[HSE06] monoclinic gallium(III) oxide, W_Ga center, ground-state structure at each charge state q (remark: the supercell may bias an open shell's anisotropy; not checked against measurements): transition level above the valence band top at a hydrostatic volume change of -1.5% (+2/+1) = 2.995 eV, transition level above the valence band top at a hydrostatic volume change of +1.5% (+2/+1) = 2.981 eV, transition level above the valence band top at -2% biaxial strain in the (001) plane (+2/+1) = 3.028 eV, transition level above the valence band top at +2% biaxial strain in the (001) plane (+2/+1) = 2.854 eV, transition level above the valence band top at -1% strain under uniaxial stress along [100] (+2/+1) = 3.012 eV, transition level above the valence band top at +1% strain under uniaxial stress along [100] (+2/+1) = 2.961 eV
[HSE06] C [Fd-3m], Cu on C's site, charge -1, spin 1, about C2v symmetry, nucleus: C with 4 C at 1.50 to 1.56 Å, 2.61 Å from the atom with the most spin, mean of 4 alike: principal ¹³C hyperfine value (smallest in size) = -6.28 MHz, principal ¹³C hyperfine value (middle in size) = -8.06 MHz, principal ¹³C hyperfine value (largest in size) = -8.60 MHz, core-polarization part of the isotropic ¹³C hyperfine coupling = 0.74 MHz
[HSE06] LiLuSn [P63mc, no. 186], at the r2SCAN equilibrium geometry (remark: this method found a gap on its coarse mesh, which may be false): mean Fermi velocity = 5.23 ×10⁵ m/s
[scalar-relativistic Hartree-Fock] isolated neutral Tc–Ag atom pair, lowest state identified, atoms colliding head-on, vs. initial relative kinetic energy (remark: not checked against measurements): distance of closest approach (at 1 eV) = 2.270 Å, distance of closest approach (at 3 eV) = 2.067 Å, distance of closest approach (at 10 eV) = 1.776 Å, distance of closest approach (at 30 eV) = 1.484 Å, distance of closest approach (at 100 eV) = 1.168 Å, distance of closest approach (at 300 eV) = 0.925 Å
[ωB97M-V//ωB97X-D3(BJ)] gaseous GeCl2(NMe2), name: dichloro(dimethylamido)germanium (remark: spin-contaminated): Cl 3p share of the orbital emptied by vertical ionization = 30 %, Ge 4p share of the orbital emptied by vertical ionization = 28 %, Ge 4s share of the orbital emptied by vertical ionization = 26 %, N 2p share of the orbital emptied by vertical ionization = 10 %, root-mean-square radius of the orbital emptied by vertical ionization = 1.9 Å
[ωB97X-D3(BJ)] gaseous TaCl(NMe2), name: chloro(dimethylamido)tantalum (remark: a ground state's spin is unsure): Ta-Cl distance = 2.285 Å, Ta-N distance = 1.928 Å, Cl-Ta-N angle = 141 degrees
[PBEsol on HSE06 geometries] Si2N2O (disilicon dinitride oxide) [Cmc21, no. 36], Fe_Si center, charge 0, spin 2, about C1 symmetry, nucleus: N with 2 Si at 1.73 Å and 1 Fe at 1.81 Å, 1.81 Å from the atom with the most spin (remark: the sign means little, as η is near 1): quadrupole coupling eQVzz/h of ¹⁴N = 1.02 MHz
[LDA] P42/nmc ZrO2 containing 6.25 cation% Gd, 3.12 cation% Ti and compensating vacancies on 1.56% of O sites, fully relaxed, single Zr29Gd2TiO63 SQS (remark: the same calculation in r2SCAN+rVV10 missed its lab check): mean static permittivity (at fixed strain) = 35.7, lowest principal static permittivity (at fixed strain) = 23.9, middle principal static permittivity (at fixed strain) = 38.3, highest principal static permittivity (at fixed strain) = 44.9
[HSE06 ΔSCF on r²SCAN+rVV10 geometries] pristine monoclinic HfO2(-111), surface Hf atom (bonded to 6 O, and to N of the adsorbate; 1.1 Å below the adsorbate-free surface's top heavy atom) beside intact adsorbed aniline, coverage = 0.76/nm2 (remark: its lab check passed, but had no case like this; its calibration, in a metal, may not carry over; less sure for a transition metal in a compound): core-level Hf 4f7/2 binding energy (from the vacuum level of the adsorbate-free surface, calibrated to one measured line) = 21.72 eV
[PBEsol (partly with r²SCAN force constants) + T-matrix and Boltzmann transport] zinc-blende GaP [F-43m], As on Ga's site, neutral, 1e20 defects/cm³ (remark: the same calculation in r2SCAN missed its lab check; from a small supercell, whose images affect the defect strongly; the force constants are rough): reduction of the lattice thermal conductivity at 300 K = 72 %, added thermal resistivity at 300 K = 27 m K/kW
[ωB97X-D3(BJ)] gas-phase reaction Si(CH3)2(N(CH3)2)2 + C6H5OH → Si(CH3)2(OC6H5)(N(CH3)2) + HN(CH3)2, second reactant: a molecular model of a phenolic hydroxyl; surface modeled: an oxidised carbon mask, or a resist: Si-N distance (reacting bond in the first reactant) = 1.73 Å, Si-N Mayer bond order (reacting bond in the first reactant) = 1.09, Hirshfeld charge on the Si in the first reactant = 0.43 e, H-O distance (reacting bond in the second reactant) = 0.96 Å, H-O Mayer bond order (reacting bond in the second reactant) = 0.96
[HSE06 ΔSCF on r²SCAN geometries] wurtzite gallium nitride [P63mc, no. 186], (Ge_Ga + H_i) complex, charge 0, atom: N with 3 Ga at 1.98 Å and 1 Ge at 2.02 Å, 2.0 Å from the defect (remark: such values missed their lab check): core-level N 1s binding-energy shift (relative to the perfect crystal) = 0.20 eV
[transition-state theory on r²SCAN+rVV10] a-Ta2O5 with a surface OH coverage of 4.7 per nm², reaction O-H* + Hf(NEtMe)4 → O-Hf(NEtMe)3* + HNEtMe (Hf(NEtMe)4 = tetrakis(ethylmethylamido)hafnium), 1.27 nm² supercell, gas pressure 10 Pa (remark: this method missed its lab check on sticking probabilities; an upper limit; crowded by its periodic images; no saddle was found; one patch of a glass that a learned potential made; the slab has a lower form): log10 of the net rate per site in s⁻¹, ignoring competing reactions (150 °C) = 4.1, log10 of the net rate per site in s⁻¹, ignoring competing reactions (250 °C) = 4.1, log10 of the net rate per site in s⁻¹, ignoring competing reactions (350 °C) = 4.0, log10 of the net rate per site in s⁻¹, ignoring competing reactions (450 °C) = 4.0
[harmonic transition-state theory on rev-vdW-DF2] Ti(CH3)2(a) + H(a) → Ti(CH3)(a) + CH4(a) on C54 TiSi2(111) (Si-terminated) (remark: this method missed its lab check on barriers; a lower path, on which other bonds change too, may exist): log10 of the forward rate constant in s⁻¹ (200 °C, per site at unit coverages) = 4.8, log10 of the forward rate constant in s⁻¹ (300 °C, per site at unit coverages) = 6.4, log10 of the forward rate constant in s⁻¹ (400 °C, per site at unit coverages) = 7.5, log10 of the backward rate constant in s⁻¹ (300 °C, per site at unit coverages) = -1.1
[ωB97M-V//ωB97X-D3(BJ)] gaseous SiMe(OMe)3, name: trimethoxy(methyl)silane (remark: not checked against measurements): vertical ionization energy = 10.29 eV, adiabatic ionization energy = 9.50 eV
[ωB97X-D3(BJ)] the gas-phase oxidative addition Ir(CH2CHCH2)(CO)3 + H2O → IrH(CH2CHCH2)(OH)(CO)3: Hirshfeld charge on the Ir in the first reactant = 0.07 e, O-H distance (reacting bond in the second reactant) = 0.96 Å, O-H Mayer bond order (reacting bond in the second reactant) = 1.00, Hirshfeld charge on the O in the second reactant = -0.33 e